Calculated properties

| crystal | case | theory | remark | O 1s binding energy relative to the average for oxygen in the defect-free film [eV] |
|---|---|---|---|---|
| amorphous InGaZnO$_4$ generated with a cooling rate of 270 K/ps | O atom (neighbours Ga at 1.81 Å (which has 3 O), Zn at 2.00 Å (4 O), In at 2.07 Å (6 O); 2.91 Å from the defect) at interstitial H (charge -1; as H on metal; nearest metals Ga at 1.6 Å, Zn at 3.0 Å, In at 3.0 Å, Zn at 3.1 Å and Ga at 3.2 Å) | HSE06 ΔSCF on r²SCAN geometries | not checked against measurements; a learned potential made the glass; usually not the lowest form at this charge; includes a lasting rearrangement of the glass; without the cell's charged background, about 0.2 eV higher per unit of positive charge | -0.18 |